crystal & space group & case & method & remark & surface energy γ [J/m²] & experimental value \\
\hline
Mg4ZnO5 & Immm & (010) surface, 6.3 Å film & SevenNet-0 (machine-learned potential) & - & 0.85 & - \\
bcc In & - & (110) face, 5.4 Å thick & DFT-PBE & - & 0.32 & In (I4/mmm): mean surface energy = 0.63 J/m² (generally measured just below the melting point) \\
monoclinic Nb$_2$AsP & Pc, monoclinic & (010) face, 9.6 Å thick & PET-OMat-S+D3(BJ) (machine-learned potential) & - & 2.53 & - \\
MoSi2-type Hf2Cu & I4/mmm & (001) surface, 22.0 Å film & DFT (r2SCAN) & doubtful: it includes the strain energy of another functional's geometry & 2.77 & - \\
rhombohedral Zn$_3$Hg$_2$S$_4$Se & R3m, rhombohedral & (11$\bar{2}$0) face, 5.9 Å thick & DFT-PBEsol & - & 0.34 & - \\
tetragonal Na$_2$CdSnS$_4$ (sodium cadmium tin sulfide) & I$\bar{4}$2m, tetragonal & (001) face, 9.9 Å thick & PBE+D3(BJ) & doubtful: it includes the strain energy of another functional's geometry & 0.95 & - \\
tetragonal Al$_5$P$_4$As & I$\bar{4}$, tetragonal & (100) face, 17.6 Å thick & DFT-PBE & - & 1.45 & - \\
cubic MoO$_2$ (molybdenum oxide) & Fd$\bar{3}$m, cubic & (001) face, 6.1 Å thick & DFT-PBEsol & - & 0.33 & - \\
zircon-type ScPO$_4$ & I4$_1$/amd, tetragonal & (110) face, 9.3 Å thick & DFT-PBE & doubtful: it includes the strain energy of another functional's geometry & 0.72 & - \\
monoclinic AgP$_2$ (silver phosphide) & P2$_1$/c, monoclinic & (001) face, 10.7 Å thick & PET-OMAD-S (machine-learned potential) & - & 1.07 & - \\
tetragonal Sc$_3$In$_2$N$_5$ (scandium indium nitride) & I4/mmm, tetragonal & (110) face, 6.8 Å thick & SevenNet-l3i5 (machine-learned potential) & - & 0.88 & - \\
tetragonal HfO$_2$ & - & (100) face, 19.5 Å thick & PW91 & doubtful: it includes the strain energy of another functional's geometry & 1.17 & - \\
orthorhombic Ti$_2$CoNiSi$_2$ (titanium cobalt nickel silicide) & Pmn2$_1$, orthorhombic & (100) face, 3.7 Å thick & PW91 & doubtful: it includes the strain energy of another functional's geometry & 2.37 & - \\
Rb2OsBr6 & Fm-3m & (111) surface, 6.0 Å film & WC & doubtful: it includes the strain energy of another functional's geometry & 0.10 & - \\
Hf2CN & Pmmn & (010) surface, 4.6 Å film & MACE-MPA-0 (machine-learned potential) & - & 1.82 & - \\
trigonal Sc$_2$AlN$_3$ (scandium aluminum nitride) & P$\bar{3}$m1, trigonal & (10$\bar{1}$0) face, 13.4 Å thick & PET-MAD-S 1.6 (machine-learned potential) & - & 3.48 & - \\